Computed values

formula & system & theory & remark & result \\
\hline
a-InGaZnO₄ model prepared by cooling at 270 K/ps & Zn atom (bonded to 5 O at 1.98 to 2.43 Å), defect-free, quenched sample 8 & LAK on r2SCAN geometries & such values missed their lab check; a learned potential made the glass & ⁶⁷Zn quadrupole coupling C_Q (eQV_zz/h) 21.6 MHz \\
amorphous oxide with a metal composition of In:Ga:Zn = 1:3:2 & O atom (bonded to 1 In and 2 Ga at 1.88 to 2.17 Å), defect-free, quenched sample 3 & DFT-r2SCAN & such values missed their lab check; a learned potential made the glass & C_Q (e²qQ/h) of ¹⁷O 3.15 MHz; asymmetry parameter η of the electric field gradient tensor 0.80 \\
intermediate complex in the gas-phase oxidative addition reaction of Rh(CH₂CHCH₂)(CO)₂ with H₂ yielding RhH₂(CH₂CHCH₂)(CO)₂ & singlet, with both the old and the new bonds & ωB97M-V//ωB97X-D3(BJ) & not checked against measurements & enthalpy change from the free reactants at 298 K 39.8 kJ/mol \\
ferroelectric o-phase (Pca21) Hf₀.₅Zr₀.₅O₂ (111) layer between two grounded Ru (0001) contacts & 6 cation planes thick, ordered alloy, hcp Ru strained to fit the film, abrupt single-domain model, polarization counted from cubic fluorite, with Al in place of all the outermost cations and 1/2 O removed for each outermost cation at its top interface, polarized toward the top interface, planes counted from the interface that the polarization points away from & r2SCAN+rVV10 & not checked against measurements & out-of-plane component of the cation–anion relative polar displacement for cation layer 1 0.15 Å; out-of-plane component of the cation–anion relative polar displacement for cation layer 2 0.18 Å; out-of-plane component of the cation–anion relative polar displacement for cation layer 3 0.17 Å; out-of-plane component of the cation–anion relative polar displacement for cation layer 4 0.18 Å; out-of-plane component of the cation–anion relative polar displacement for cation layer 5 0.15 Å \\